DFT results

formula	symmetry	system	theory	remark	result
monoclinic HfO2	P21/c	Al on Hf's site next to Sn on Hf's site	r²SCAN	the host may rearrange around Al_Hf–Sn_Hf(+1)	(+/0) donor level above the valence band 0.01 eV
Ba4AgAuO6	Cmcm	(110) surface, ending in Ag over O and 2 Ba	r²SCAN	-	depth of empty surface states below the conduction band minimum 0.34 eV; azimuthally averaged tensile surface stress 1.0 N/m
Ho2ZnS4	Pnma	(100) surface, ending in Ho over 2 S, from the bulk band edges	r²SCAN	4f levels left out	IP 6.75 eV
CdGaSbS	R3m	interstitial S (Sᵢ) diffusion, path: the easiest that leads in all three directions	r2SCAN+rVV10 on a learned potential's paths	-	migration energy for three-dimensional diffusion 0.88 eV
C8H8Br2CoN2S2	C2/c	(010) surface, ending in 2 Br over 4 H	r2SCAN+rVV10	-	sphere-integrated magnetic moment of the topmost cobalt atoms 2.37 μ_B
Tb₂SiCl₂	P3̄m1	native Si interstitial (Siᵢ)	r2SCAN+rVV10 with HSE06 band edges	further charges may be stable; 4f levels left out	(2+/+) double donor level above the valence band 0.15 eV; (2+/+) double donor level below the conduction band 0.03 eV; (+/0) donor level above the valence band 0.18 eV; (+/0) donor level below the conduction band 0.01 eV
GdAg₂Si₂	I4/mmm	(112) surface plane, terminated by Si over GdAg₂	r²SCAN	-	out-of-plane displacement of outer silicon atoms (positive away from the slab centre) 0.03 Å
Na₂HgO₂	I4/mmm	N at the O position (N_O)	r2SCAN with HSE06 band edges	-	luminescence band width at 300 K for capture of a hole by the defect with charge -1 0.43 eV